DFT results

Compound	Space group	Case	Theory	Result
NiCoIn	P63/mmc	-	PET-OMat-S (machine-learned potential)	cell volume per atom 14 A^3/atom
As4 S3 Se3	-	nanosheet, +1% uniaxial strain along the shortest lattice vector	HSE06	theoretical minimum direct energy gap 3.101 eV